{"compound": "tetragonal zirconium titanate", "space_group": "I41/a", "system": "conduction electrons", "method": "HSE06 + SOC", "Seebeck coefficient at 600 K (doping 1e+18 per cm³) [μV/K]": -795, "Seebeck coefficient at 600 K (doping 1e+19 per cm³) [μV/K]": -597, "Seebeck coefficient at 600 K (doping 1e+20 per cm³) [μV/K]": -399, "Seebeck coefficient at 600 K (doping 1e+21 per cm³) [μV/K]": -204}
{"compound": "rhombohedral Ge2SeS", "space_group": "R3m", "method": "r²SCAN+rVV10", "volume [Å³/atom]": 24.9}
{"compound": "PX-phase lead titanate", "system": "conduction electrons", "method": "HSE06 + SOC", "Seebeck coefficient at 900 K (doping 1e+18 per cm³) [μV/K]": -667, "Seebeck coefficient at 900 K (doping 1e+19 per cm³) [μV/K]": -469, "Seebeck coefficient at 900 K (doping 1e+20 per cm³) [μV/K]": -273, "Seebeck coefficient at 900 K (doping 1e+21 per cm³) [μV/K]": -99}
{"compound": "orthorhombic CuSnSbS4", "space_group": "Imma", "method": "r2SCAN meta-GGA", "rms displacement at 298 K (Cu, a) [Å]": 0.139, "rms displacement at 298 K (Cu, b) [Å]": 0.114, "rms displacement at 298 K (Cu, c) [Å]": 0.128, "rms displacement at 298 K (Sn, a) [Å]": 0.114, "rms displacement at 298 K (Sn, b) [Å]": 0.096, "rms displacement at 298 K (Sn, c) [Å]": 0.107}
{"compound": "tetragonal GaRuSbO6", "space_group": "P42nm", "system": "T = 300 K", "method": "r2SCAN meta-GGA", "lattice thermal conductivity (a) [W/(m K)]": 26, "lattice thermal conductivity (b) [W/(m K)]": 26, "lattice thermal conductivity (c) [W/(m K)]": 35}
{"compound": "trigonal W3Te4Se2", "space_group": "P3m1", "method": "HSE06 hybrid DFT", "electronic permittivity": 12.5, "refractive index": 3.54, "birefringence": 1.478, "reflectance below the gap": 0.313, "electronic polarisability [Å³ per formula unit]": 42.0}
{"compound": "orthorhombic CuCdVO4", "space_group": "Cmcm", "method": "r2SCAN meta-GGA", "rms displacement at 298 K (Cu, a) [Å]": 0.217, "rms displacement at 298 K (Cu, b) [Å]": 0.148, "rms displacement at 298 K (Cu, c) [Å]": 0.088, "rms displacement at 298 K (Cd, a) [Å]": 0.091, "rms displacement at 298 K (Cd, b) [Å]": 0.101, "rms displacement at 298 K (Cd, c) [Å]": 0.080}
{"compound": "hexagonal Na3Ca3GaP4", "space_group": "P63mc", "method": "r2SCAN meta-GGA", "highest phonon frequency [cm-1]": 359, "highest longitudinal phonon frequency at gamma [cm-1]": 359, "mean phonon frequency [cm-1]": 185, "Debye temperature of the mean phonon frequency [K]": 355, "widest phonon gap [cm-1]": 0, "zero point energy [meV/atom]": 34.4}
{"compound": "orthorhombic BaErCuSe3", "space_group": "Cmcm", "method": "r2SCAN meta-GGA", "band edge's slope at 300 K (conduction edge at a fixed lattice) [meV/K]": -0.12, "band edge's zero point shift (conduction edge at a fixed lattice) [meV]": -39, "band edge's shift at 300 K (conduction edge at a fixed lattice) [meV]": -63}
{"compound": "monoclinic PtSnS4", "space_group": "P2/m", "system": "holes", "method": "r²SCAN + SOC", "remark": "The undoped crystal's own electrons and holes change the coefficient by 10 μV/K or more up to 10¹⁸ per cm³ at 900 K, and the second set's often at heavier doping and lower temperature too. Those values hang on the gap, and on giving electrons and holes the same relaxation time. r2SCAN usually makes a gap too narrow. HSE06 gives these bands a gap of 1.82 eV", "Seebeck coefficient at 300 K (doping 1e+18 per cm³) [μV/K]": 573, "Seebeck coefficient at 300 K (doping 1e+19 per cm³) [μV/K]": 375, "Seebeck coefficient at 300 K (doping 1e+20 per cm³) [μV/K]": 183, "Seebeck coefficient at 300 K (doping 1e+21 per cm³) [μV/K]": 59}
{"compound": "hexagonal Ca4Cu3Zn2P5", "space_group": "P63/mmc", "method": "r2SCAN meta-GGA", "energy above hull [meV/atom]": 0.0, "cohesive energy [eV/atom]": 3.79, "density [g/cm³]": 4.07}
{"compound": "orthorhombic Ca5Al2Sb6", "space_group": "Pbam", "method": "r²SCAN + SOC", "remark": "The undoped crystal's own electrons and holes change the coefficient by 10 μV/K or more up to 10¹⁹ per cm³ at 600 K and up to 10²⁰ at 900 K, and the second set's often at heavier doping and lower temperature too. Those values hang on the gap, and on giving electrons and holes the same relaxation time. r2SCAN usually makes a gap too narrow. HSE06 gives these bands a gap of 0.55 eV", "undoped carriers of each sign (300 K) [per cm³]": 4.4e+16, "undoped carriers of each sign (600 K) [per cm³]": 3.3e+18, "undoped carriers of each sign (900 K) [per cm³]": 1.8e+19}
{"compound": "CaAlSiO4F", "space_group": "C2/c", "method": "r2SCAN meta-GGA", "remark": "without LO-TO splitting", "highest zone-center phonon frequency [cm-1]": 979}
{"compound": "orthorhombic CoFeTa4O12", "space_group": "Cmmm", "system": "T = 600 K", "method": "r²SCAN+U", "lattice thermal conductivity (a) [W/(m K)]": 3.4, "lattice thermal conductivity (b) [W/(m K)]": 3.4, "lattice thermal conductivity (c) [W/(m K)]": 3.0}
{"compound": "monoclinic Ga3AlN4", "space_group": "Cm", "system": "conduction electrons", "method": "PBEsol on HSE06 bands", "density of states mass of all valleys at 300 K [m_e]": 0.23, "effective density of states at 300 K [×10¹⁹ per cm³]": 0.28, "modelled Seebeck coefficient at 1e18 per cm3 at 300 K [μV/K]": -270, "modelled highest power factor at 300 K [μW/(cm K²)]": 20, "electronic permittivity": 4.80, "static permittivity": 9.3}
{"compound": "β-Mg2P2O7", "space_group": "C2/m", "method": "r2SCAN meta-GGA", "highest polar longitudinal frequency [cm-1]": 1244}
{"compound": "monoclinic Zn2Sn2Sb3As", "space_group": "C2", "system": "conduction electrons", "method": "HSE06 + SOC", "highest power factor over relaxation time (300 K) [×10¹⁰ W/(m K² s)]": 5.2, "highest power factor over relaxation time (600 K) [×10¹⁰ W/(m K² s)]": 21, "highest power factor over relaxation time (900 K) [×10¹⁰ W/(m K² s)]": 46}
{"compound": "tetragonal platinum(II) sulfide", "system": "conduction electrons", "method": "r²SCAN + SOC", "remark": "The undoped crystal's own electrons and holes change the coefficient by 10 μV/K or more up to 10¹⁸ per cm³ at 600 K and up to 10¹⁹ at 900 K, and the second set's often at heavier doping and lower temperature too. Those values hang on the gap, and on giving electrons and holes the same relaxation time. r2SCAN usually makes a gap too narrow. HSE06 gives these bands a gap of 1.48 eV", "Seebeck coefficient at 900 K (doping 1e+18 per cm³) [μV/K]": -206, "Seebeck coefficient at 900 K (doping 1e+19 per cm³) [μV/K]": -454, "Seebeck coefficient at 900 K (doping 1e+20 per cm³) [μV/K]": -316, "Seebeck coefficient at 900 K (doping 1e+21 per cm³) [μV/K]": -133}
{"compound": "IrSbS", "space_group": "Pca21", "system": "at 300 K", "method": "r2SCAN meta-GGA", "frequency below which heat is carried (50%) [cm-1]": 70, "frequency below which heat is carried (90%) [cm-1]": 114}
{"compound": "orthorhombic HgZnTe2", "space_group": "Pmn21", "system": "holes", "method": "r²SCAN + SOC", "remark": "The undoped crystal's own electrons and holes change the coefficient by 10 μV/K or more up to 10¹⁸ per cm³ at 600 K and up to 10¹⁹ at 900 K, and the second set's often at heavier doping and lower temperature too. Those values, of which some even have their sign reversed, hang on the gap, and on giving electrons and holes the same relaxation time. r2SCAN usually makes a gap too narrow. HSE06 gives these bands a gap of 0.69 eV", "Seebeck coefficient at 600 K (doping 1e+18 per cm³) [μV/K]": 265, "Seebeck coefficient at 600 K (doping 1e+19 per cm³) [μV/K]": 330, "Seebeck coefficient at 600 K (doping 1e+20 per cm³) [μV/K]": 166, "Seebeck coefficient at 600 K (doping 1e+21 per cm³) [μV/K]": 46}
{"compound": "rhombohedral Sb", "space_group": "R-3m", "method": "r²SCAN+rVV10", "thermal expansion at 300 K (a) [ppm/K]": 8.0, "thermal expansion at 300 K (b) [ppm/K]": 8.0, "thermal expansion at 300 K (c) [ppm/K]": 19.8, "measured": "linear thermal expansion coefficient = 8.31 10⁻⁶/K (in the basal plane, 300 K), linear thermal expansion coefficient = 16.2 10⁻⁶/K (along c, 273 to 293 K)"}
{"compound": "monoclinic IrBiP", "space_group": "P21/c", "system": "conduction electrons", "method": "HSE06 + SOC", "highest power factor over relaxation time (300 K) [×10¹⁰ W/(m K² s)]": 8.2, "highest power factor over relaxation time (600 K) [×10¹⁰ W/(m K² s)]": 25, "highest power factor over relaxation time (900 K) [×10¹⁰ W/(m K² s)]": 44}
{"compound": "orthorhombic Ga4BiAs3", "space_group": "Amm2", "system": "conduction electrons", "method": "HSE06 + SOC", "Seebeck coefficient at 300 K (doping 1e+18 per cm³) [μV/K]": -54, "Seebeck coefficient at 300 K (doping 1e+19 per cm³) [μV/K]": -111, "Seebeck coefficient at 300 K (doping 1e+20 per cm³) [μV/K]": -39}
{"compound": "rhombohedral Al4B6O15", "space_group": "R3", "method": "r2SCAN meta-GGA", "rms displacement along one axis at 298 K (Al) [Å]": 0.060, "rms displacement along one axis at 298 K (B) [Å]": 0.068, "rms displacement along one axis at 298 K (O) [Å]": 0.072}